DFT results

formula	symmetry	theory	result
intermetallic Ca₂AuAl₇	P4mm	r²SCAN	heat of formation -0.40 eV/atom
intermetallic Pd₅Pt₆Bi	Immm	r²SCAN	EFG Vzz (Bi) 9.91 ×10²¹ V/m²; EFG asymmetry parameter η at the Bi site 0.81; Bi quadrupolar coupling constant CQ (absolute value) 101 MHz; highest NQR transition frequency for Bi 15.9 MHz
C18H17N3O2	P-1	r²SCAN+rVV10	average Bader volume per C atom 10.2 Å³; average Bader volume per H atom 6.5 Å³; average Bader volume per O atom 16.3 Å³; average Bader volume per N atom 12.0 Å³
CePrSbO₂	I4mm	r²SCAN	closest Ce–O contact distance 2.30 Å; closest Pr–O contact distance 2.38 Å; closest Ce–Sb contact distance 3.54 Å
Cu2Se3O6	P-1	r²SCAN+rVV10	average Bader volume per Cu atom 11.9 Å³; average Bader volume per Se atom 19.3 Å³; average Bader volume per O atom 14.5 Å³
Hg₂Sb₃Br	C2/c	r²SCAN+SOC	spin-splitting energy ΔE (VB) 0.00 meV; spin-splitting coefficient αVB 0.00 eV Å; CB spin splitting 0.00 meV; k-linear conduction-band spin-splitting coefficient 0.00 eV Å
Sr4MoO6	C2/c	r²SCAN+U	elastic stiffness C11 194 GPa; elastic stiffness C12 67.0 GPa; elastic stiffness C13 68.8 GPa; elastic stiffness C22 152 GPa; elastic stiffness C23 63.7 GPa; elastic stiffness C33 178 GPa
strontium aluminum silicide (Sr₂Al₃Si₄)	Cmce	r²SCAN	colour parameter L* 82; a* (CIELAB colour) 0.00; colour coordinate b* 1; C*ab 1
YbB₄ (ytterbium tetraboride)	P4/mbm	r²SCAN	normalized volume derivative of the magnetic moment, (V/M)(dM/dV) -1.00; inverse volume compressibility 163 GPa
Ni2Rh6Pt	C2/m	r²SCAN	absolute local spin moment on Ni including SOC 0.94 μ_B; absolute local spin moment on Rh including SOC 0.36 μ_B; absolute local spin moment on Pt including SOC 0.22 μ_B; total spin moment M_spin with spin–orbit coupling (SOC) 4.05 μB per formula unit
intermetallic Ba₄Pt₂Bi₅	P2/m	r²SCAN+rVV10	reflectivity at 450 nm 43 %; reflectivity at 550 nm 45 %; reflectivity at 633 nm 47 %; reflectivity at 650 nm 47 %
Na₂GeO₃ (sodium germanate)	Cmc2₁	GW (G₀W₀@r²SCAN)	calculated band-gap energy 6.33 eV